At the r2SCAN level, V2CrC2 (I4/mmm) shows an enthalpy of formation of -0.4 eV/atom.
At the r2SCAN level, LuMnSiO5 (C2/c, No. 15) shows an enthalpy of formation of -3.0 eV/atom.
At the r2SCAN+U level, Mn3FeV2F12 (manganese iron vanadium fluoride) (P2, No. 3) shows an enthalpy of formation of -2.9 eV/atom.
According to r2SCAN, LaRuB (Pnma) has an enthalpy of formation of -0.3 eV/atom.
According to r2SCAN+rVV10, AgCu2PO4 (P-1, No. 2) has an enthalpy of formation of -1.3 eV/atom.
According to r2SCAN+rVV10, Cu2ZnSnO4 (copper zinc tin oxide) (C2/c, No. 15) has an enthalpy of formation of -1.3 eV/atom.
At the r2SCAN level, Fe5Si2S (P4/nmm, No. 129) shows an enthalpy of formation of -0.2 eV/atom.
At the optB86b-vdW level, SiSe (R3m, No. 160) shows an enthalpy of formation of 0.0 eV/atom.
According to r2SCAN, FePd2ZnAs (iron palladium zinc arsenide) (P4/nmm, No. 129) has an enthalpy of formation of -0.3 eV/atom.
At the r2SCAN+rVV10 level, BeSnN2 (beryllium tin nitride) (P21, No. 4) shows an enthalpy of formation of -0.5 eV/atom.
At the r2SCAN+rVV10 level, Ni3AgAs3 (nickel silver arsenide) (Pmmn, No. 59) shows an enthalpy of formation of -0.2 eV/atom.
At the r2SCAN+rVV10 level, TiIr2O7 (titanium iridium oxide) (P2/m, No. 10) shows an enthalpy of formation of -1.6 eV/atom.
At the r2SCAN+rVV10 level, La2BiS5 (P-1) shows an enthalpy of formation of -1.7 eV/atom.
According to r2SCAN+U, Ni2HfO4 (nickel hafnium oxide) (Cmcm, No. 63) has an enthalpy of formation of -2.3 eV/atom.
At the r2SCAN+U+rVV10 level, TiSO4 (P-42m, No. 111) shows an enthalpy of formation of -2.2 eV/atom.
At the r2SCAN+rVV10 level, CuTiSbS4 (Pnma, No. 62) shows an enthalpy of formation of -0.8 eV/atom.
According to r2SCAN+rVV10, Cu2SnPS4F (P21) (no spin) has an enthalpy of formation of -0.7 eV/atom.
At the r2SCAN+U level, Mn2SiO5 (P-1, No. 2) shows an enthalpy of formation of -2.4 eV/atom.
At the r2SCAN level, PtGe2 (platinum germanide) (Pnnm, No. 58) shows an enthalpy of formation of -0.3 eV/atom.
At the r2SCAN level, Cd4BeO5 (cadmium beryllium oxide) (Cmc21, No. 36) shows an enthalpy of formation of -1.5 eV/atom.
According to r2SCAN, Tc4GeAs3 (R3, No. 146) (without spin polarization) has an enthalpy of formation of -0.2 eV/atom.
According to r2SCAN, La2ScN3 (lanthanum scandium nitride) (Cm, No. 8) has an enthalpy of formation of -1.7 eV/atom.
According to r2SCAN, Rb2SrBeH6 (C2/m) has an enthalpy of formation of -0.4 eV/atom.
According to r2SCAN, the Ca-W-Al compound Ca2WAl (Cmcm, No. 63) has an enthalpy of formation of -0.1 eV/atom.